DFT results

HgZnGeS4 (I-4) / at 0 K, r2SCAN+rVV10 / largest component of the clamped Pockels tensor: 6.50 pm/V / n³r^S in the optimum orientation: 96.0 pm/V / highest ratio of constant-strain n³r to relative permittivity along the field: 8.62 pm/V
As3LiSi2 (Cmc21, orthorhombic) / at 0 K, r2SCAN / largest component of the clamped Pockels tensor: 5.29 pm/V / n³r^S in the optimum orientation: 179.3 pm/V / highest ratio of constant-strain n³r to relative permittivity along the field: 14.27 pm/V
K2PrS4Sb (P2/c, monoclinic) / at 0 K, the Pockels tensor / largest component of the clamped Pockels tensor: 0.00 pm/V / maximum clamped electro-optic figure of merit n³r/ε (ε along the field): 0.00 pm/V / maximum clamped electro-optic figure of merit n³r: 0.00 pm/V
O7P2Ti (Pc, monoclinic) / at 0 K, r2SCAN+rVV10 / largest component of the clamped Pockels tensor: 21.33 pm/V / maximum clamped electro-optic figure of merit n³r: 113.3 pm/V / maximum clamped electro-optic figure of merit n³r/ε (ε along the field): 17.41 pm/V
As4S3Te3 (P1, triclinic) / at 0 K, r2SCAN+rVV10 / largest component of the clamped Pockels tensor: 10.59 pm/V / maximum clamped electro-optic figure of merit n³r: 380.3 pm/V / maximum clamped electro-optic figure of merit n³r/ε (ε along the field): 25.41 pm/V
Ba3S4Sn (R3m, rhombohedral) / at 0 K, r2SCAN+rVV10 / largest component of the clamped Pockels tensor: 3.39 pm/V / n³r^S in the optimum orientation: 42.1 pm/V / highest ratio of constant-strain n³r to relative permittivity along the field: 3.26 pm/V
N3WY (R3c, rhombohedral) / at 0 K, r2SCAN / largest component of the clamped Pockels tensor: 16.73 pm/V / highest ratio of constant-strain n³r to relative permittivity along the field: 15.18 pm/V / n³r^S in the optimum orientation: 547.2 pm/V
NaTlSe (P3m1) / at 0 K, r2SCAN+rVV10 / largest component of the clamped Pockels tensor: 12.43 pm/V / maximum clamped electro-optic figure of merit n³r: 215.0 pm/V / maximum clamped electro-optic figure of merit n³r/ε (ε along the field): 18.06 pm/V
GeS4Si (I-4, tetragonal) / at 0 K, r2SCAN / largest component of the clamped Pockels tensor: 4.34 pm/V / highest ratio of constant-strain n³r to relative permittivity along the field: 6.72 pm/V / n³r^S in the optimum orientation: 50.7 pm/V
Ba2InLiTe3 (P63mc, hexagonal) / at 0 K, r2SCAN+rVV10 / largest component of the clamped Pockels tensor: 1.52 pm/V / maximum clamped electro-optic figure of merit n³r: 31.1 pm/V / maximum clamped electro-optic figure of merit n³r/ε (ε along the field): 2.22 pm/V
KTlSe (R3m) / at 0 K, r2SCAN+rVV10 / largest component of the clamped Pockels tensor: 11.75 pm/V / maximum clamped electro-optic figure of merit n³r: 163.6 pm/V / maximum clamped electro-optic figure of merit n³r/ε (ε along the field): 16.50 pm/V
CdHgI4 (P2/m, monoclinic) / at 0 K, the Pockels tensor / largest component of the clamped Pockels tensor: 0.00 pm/V / highest ratio of constant-strain n³r to relative permittivity along the field: 0.00 pm/V / n³r^S in the optimum orientation: 0.0 pm/V
Mo3O14V2 (C2, monoclinic) / at 0 K, r2SCAN+rVV10 / largest component of the clamped Pockels tensor: 12.27 pm/V / maximum clamped electro-optic figure of merit n³r: 119.1 pm/V / maximum clamped electro-optic figure of merit n³r/ε (ε along the field): 10.24 pm/V
AlF4In (Cc, monoclinic) / at 0 K, r2SCAN / largest component of the clamped Pockels tensor: 38.32 pm/V / highest ratio of constant-strain n³r to relative permittivity along the field: 8.76 pm/V / n³r^S in the optimum orientation: 264.7 pm/V
melilite-type BeCa2O7Si2 / at 0 K, r2SCAN / largest component of the clamped Pockels tensor: 0.05 pm/V / n³r^S in the optimum orientation: 0.3 pm/V / highest ratio of constant-strain n³r to relative permittivity along the field: 0.03 pm/V
AcLa2Nb2O12Ta (Cc, monoclinic) / at 0 K, r2SCAN / largest component of the clamped Pockels tensor: 77.00 pm/V / n³r^S in the optimum orientation: 841.0 pm/V / highest ratio of constant-strain n³r to relative permittivity along the field: 8.02 pm/V
LaP3S12SiSn2Sr (P1, triclinic) / at 0 K, r2SCAN / largest component of the clamped Pockels tensor: 19.17 pm/V / n³r^S in the optimum orientation: 313.9 pm/V / highest ratio of constant-strain n³r to relative permittivity along the field: 11.25 pm/V
BaLaP3S12SiSn2 (P1, triclinic) / at 0 K, r2SCAN / largest component of the clamped Pockels tensor: 15.58 pm/V / maximum clamped electro-optic figure of merit n³r: 223.8 pm/V / highest ratio of constant-strain n³r to relative permittivity along the field: 8.27 pm/V
Ag2LiS3SbSe (Pc, monoclinic) / at 0 K, r2SCAN / largest component of the clamped Pockels tensor: 6.57 pm/V / maximum clamped electro-optic figure of merit n³r/ε (ε along the field): 12.12 pm/V / maximum clamped electro-optic figure of merit n³r: 110.1 pm/V
BrF2Sb (Pca21, orthorhombic) / at 0 K, r2SCAN+D4 / largest component of the clamped Pockels tensor: 19.35 pm/V / maximum clamped electro-optic figure of merit n³r: 159.2 pm/V / maximum clamped electro-optic figure of merit n³r/ε (ε along the field): 19.37 pm/V
Cl3F4OTeV (Cm, monoclinic) / at 0 K, r2SCAN+rVV10 / largest component of the clamped Pockels tensor: 19.88 pm/V / maximum clamped electro-optic figure of merit n³r: 109.7 pm/V / maximum clamped electro-optic figure of merit n³r/ε (ε along the field): 10.72 pm/V
AlInN2 (Pna21, orthorhombic) / at 0 K, r2SCAN / largest component of the clamped Pockels tensor: 1.52 pm/V / highest ratio of constant-strain n³r to relative permittivity along the field: 1.82 pm/V / n³r^S in the optimum orientation: 20.3 pm/V
As2TeS2 (Pnn2) / at 0 K, r2SCAN / largest component of the clamped Pockels tensor: 10.61 pm/V / maximum clamped electro-optic figure of merit n³r: 254.9 pm/V / highest ratio of constant-strain n³r to relative permittivity along the field: 21.93 pm/V
AsBiNa2S4 (P1, triclinic) / at 0 K, r2SCAN+rVV10 / largest component of the clamped Pockels tensor: 69.78 pm/V / maximum clamped electro-optic figure of merit n³r: 1782.7 pm/V / maximum clamped electro-optic figure of merit n³r/ε (ε along the field): 58.30 pm/V